DFT results

Formula & Symmetry & System & Theory & Remark & Result \\
\hline
amorphous InGaZnO4 generated with a cooling rate of 3 K/ps & - & O atom (bonded to 1 In, 2 Ga and 1 Zn; 3.13 Å from the defect) at an O vacancy (charge +2; the missing O was bonded to 3 In; nearest metals In at 2.2 Å, In at 2.3 Å, In at 2.4 Å, Zn at 2.8 Å and Ga at 3.4 Å) & HSE06 on r2SCAN geometries & such values missed their lab check; a learned potential made the glass; includes a lasting rearrangement of the glass & ¹⁷O quadrupolar coupling constant C_Q -2.18 MHz \\
second intermediate in the aqueous cleavage of the Si-O bond of SiF3-OSi(CH3)3 (a cluster model of a silylated oxide or low-k film) by H3PO4 & - & 3 further explicit waters, etchant at 1 mol/L, associative path; at this point: adduct & ωB97M-V/SMD//B3LYP-D4 & - & Si-O WBO (bond to leaving group) 0.56; partial charge on the central Si from IAO population analysis 1.95 e; intrinsic atomic orbital (IAO) charge of the departing oxygen -0.96 e \\
wurtzite ZnO with Li on 8.33% of the cation sites and Ga on 8.33% of the cation sites & - & stress-free, one quasi-random Zn40Li4Ga4O48 cell, single domain & r2SCAN+rVV10 & not checked against measurements & piezoelectric coefficient e33 1.32 C/m²; piezoelectric coefficient e31 -0.68 C/m²; piezoelectric coefficient e15 -0.51 C/m²; effective e31 of a clamped film -1.38 C/m² \\
Al2O3 (aluminum oxide) & R-3c & corundum-type structure, in uniaxial strain normal to (10-10), lateral lattice held & DFT-r2SCAN & not checked against measurements & σ_ideal (uniaxial strain, first true-stress peak) 38.5 GPa; nominal tensile strain at the stress maximum 13.4 %; ideal strength σ_max normalised to the longitudinal elastic modulus 0.077 \\
CaNi2Si2 & I4/mmm & - & DFT-PBEsol & not checked against measurements & a-axis ρ₀λ figure of merit in the constant-mean-free-path approximation 8.67 ×10⁻¹⁶ Ω m²; c-axis ρ₀λ figure of merit in the constant-mean-free-path approximation 11.1 ×10⁻¹⁶ Ω m²; ρλ averaged over directions at constant λ 9.34 ×10⁻¹⁶ Ω m² \\
sinoite (disilicon dinitride oxide) & - & boron atom occupying a silicon lattice site, charge +1, spin 1, about C1 symmetry, nucleus: N with 1 B at 1.63 Å and 2 Si at 1.82 Å, with the most spin & DD-PBE0 on HSE06 geometries & - & ¹⁴N isotropic hyperfine coupling constant 17.4 MHz; ¹⁴N anisotropic hyperfine constant b (A∥ = a + 2b) 19.9 MHz; ¹⁴N quadrupole coupling constant e²qQ/h 4.15 MHz; Voronoi atomic spin population ρ 0.844 electrons \\
Co at the symmetric Σ7 [-111] tilt grain boundary on the (321) plane in bcc W & - & substituting for W 2.1 Å from the boundary plane, one solute atom per 0.94 nm² & DFT-r2SCAN & this method missed its lab check & E_seg relative to a substitutional site in bulk W (negative if bound) -0.41 eV \\
amorphous In-Zn-O with In:Zn = 1:1 & - & O atom (bonded to 1 In and 3 Zn; 2.71 Å from the defect) at interstitial H (charge -1; as H on metal; nearest metals Zn at 1.8 Å, In at 1.9 Å, Zn at 2.0 Å, Zn at 3.0 Å and In at 3.1 Å) & DFT-r2SCAN & such values missed their lab check; a learned potential made the glass; it may ionize in a larger cell; usually not the lowest form at this charge & ¹⁷O quadrupolar coupling constant C_Q 2.09 MHz; quadrupolar asymmetry parameter ηQ 0.52 \\
reaction 6 Al(CH3)3(g) + 1/2 [ScBr3]2(g) → Al3Sc(s) + 3 AlBr(g) + 18 CH3(g) & - & - & r2SCAN+rVV10//rev-vdW-DF2 & this method missed its lab check, putting depositions too far uphill & ZPE-uncorrected reaction energy (electronic energies only) 35.07 eV; ΔG_rxn (200 °C, each gas at 1 bar) 24.24 eV; ΔG_rxn (300 °C, each gas at 1 bar) 22.33 eV; ΔG_rxn (400 °C, each gas at 1 bar) 20.43 eV \\
tBuOH adsorbed on bare Rh(111) & - & coverage 1.01 per nm², intact & r2SCAN+rVV10 & - & adsorbate charge state from Bader charge analysis (net charge, electron gain negative) 0.05 e; work function shift upon adsorption -1.22 eV \\
β-Si3N4(0001) (6.0 NH2/nm², 6.0 NH/nm²) after uptake of 2.7 HCl/nm² & - & 1.50 nm² cell & r2SCAN+rVV10 & - & Q_Bader (mean, before modification) of surface N that ends up bonded to 1 added H -1.57 e; q_N from Bader analysis, averaged over surface N with 1 bonded added H, after modification -1.49 e \\
amorphous In-Zn-O with In:Zn = 1:3 & - & In atom (neighbours O at 2.13, 2.17, 2.18, 2.19 and 2.24 Å; nearest metal Zn at 3.06 Å; 4.44 Å from the defect) at an O vacancy (charge +1; the missing O was bonded to 1 In and 3 Zn; nearest metals In at 1.9 Å, Zn at 2.0 Å, Zn at 2.1 Å, Zn at 2.3 Å and Zn at 3.4 Å) & LAK on r2SCAN geometries & not checked against measurements; a learned potential made the glass; it may ionize in a larger cell; the isotropic part lacks core polarization; this form is never the stable one in HSE06 & isotropic hyperfine interaction with the indium-115 nucleus 59.4 MHz; smallest-magnitude principal value of the ¹¹⁵In hyperfine tensor 58.2 MHz; principal value of A(¹¹⁵In) with the second-largest magnitude 58.7 MHz; ¹¹⁵In hyperfine interaction along the principal axis of strongest coupling 61.5 MHz \\